Calculated properties

With a mean-field microkinetic model on optB88-vdW//rev-vdW-DF2 (worse than guessing on published processes), we obtain for thermal ALD of Mo on Mo(111) from MoCl5, then O2 (doses: 10 Pa for 2 s then 100 Pa for 10 s, with 5 s purges) (remark: this model missed its lab check; saturation is unsure, as dense layers rebuild the surface; no growth of Mo, with solid MoO2 favoured; that may be false, as this functional puts deposition too far uphill) a net Mo GPC at 100 °C of 0.00 atoms/nm², a net Mo GPC at 200 °C of 0.00 atoms/nm², a net Mo GPC at 300 °C of 0.00 atoms/nm² and a net Mo GPC at 400 °C of 0.00 atoms/nm².